Formula	Symmetry	System	Functional	Distance from the Cd atom to its nearest neighbour, Sb (charge 0) [Å]	Displacement of the Cd atom from the lattice site (charge 0) [Å]	Distance from the Cd atom to its nearest neighbour, Sb (charge -1) [Å]	Displacement of the Cd atom from the lattice site (charge -1) [Å]
ordered Ga0.5Al0.5Sb	P-4m2	Al-site Cd (Cd_Al), ordered phase of the alloy	hybrid DFT (HSE06)	2.74	0.01	2.76	0.01